With PET-OMat-S+D3(BJ) (machine-learned potential), we obtain for LiInCl4 (space group R-3m, #166) a formation energy of -1.41 eV per atom.
With DFT (PBE), we obtain for ZrW2Mo (space group P2/m) (remark: without LO-TO splitting) a highest zone-center phonon of 254 cm⁻¹.
Calculations on In4GaAlN6 (space group P3m1) (-1% uniaxial strain along [11-20]) with DFT (PBE) yield a hole mass (harmonic mean over directions) of 0.170 m_e.
Calculations on a sheet of SnGeSe2 with HSE06 hybrid DFT yield an electron affinity of 3.80 eV.
With rev-vdW-DF2, we obtain for Cu3PSb (space group P-6m2) a density of states within about 0.2 eV of the Fermi level of 0.602 states/eV per atom.
With vdW-DF2, we obtain for Ag2NiSn (space group P4/nmm, #129) ((110) in-plane biaxial strain of +3%, no out-of-plane cell relaxation) a density of states within about 0.2 eV of the Fermi level of 0.499 states/eV per atom.
Calculations on Mo2S3Se (space group P3m1, #156) (uniaxial strain ε = +3% along [1-100]) with GFN1-xTB (tight binding) (remark: doubtful: it relaxed to a cell whose proportions differ from the given one's by over 8%) yield an energy relative to the unstrained cell of 6.304 meV/atom and a uniaxial stress, positive in tension of 3.552 GPa.
Calculations on Hf2Zr2NbC3N2 (space group Imm2, #44) with TPSS yield a density of states within about 0.2 eV of the Fermi level of 0.276 states/eV per atom.
With r2SCAN meta-GGA, we obtain for Ag2MgHgAs2S6 (space group P1, #1) (+1.5% strain along the [100] axis, no transverse cell relaxation) an energy relative to the unstrained cell of 1.086 meV/atom and a uniaxial stress, positive in tension of 1.113 GPa.
Calculations on n = 2 Ruddlesden–Popper Sr3Ti2O7 (+2% (001) biaxial strain) with DFT (PBE) yield a strain normal to the (001) plane of -1.312 %.
Calculations on AuCo9In2 (space group Cmmm, #65) (at a pressure of 6 GPa) with r2SCAN meta-GGA yield a magnetic moment of 1.30 μB per atom.
Calculations on Hf2VN3 (space group P-3m1, #164) (+2.4% (11-20) biaxial strain) with r2SCAN meta-GGA yield a volume of 10.9 Å³ per atom.